DFT results

formula; space group; theory; result
CuRhS2; R3m; r2SCAN meta-GGA; "E_hull 43 meV atom⁻¹; cohesive energy per atom 4.27 eV atom⁻¹; D_calc 5.92 g cm⁻³"
orthorhombic AuLaCaSi3; No. 69; r2SCAN meta-GGA; heat of formation -0.80 eV atom⁻¹
tetragonal Ti2Zr2SbAs; No. 107; r2SCAN meta-GGA; "Ti–As nearest-neighbor distance 2.71 Å; Ti–Sb nearest-neighbor distance 2.83 Å; Zr–As nearest-neighbor distance 2.83 Å"
hexagonal Fe2CeH6; No. 191; r2SCAN meta-GGA; "Ce 5d orbital occupancy per atom 2.0; Ce 5d-band center vs. E_F (occupied states) -4.47 eV; Ce 4f orbital occupancy per atom 1.2; Ce 4f-band center vs. E_F (occupied states) -0.61 eV; Fe 3d orbital occupancy per atom 6.8; Fe 3d-band center vs. E_F (occupied states) -3.30 eV"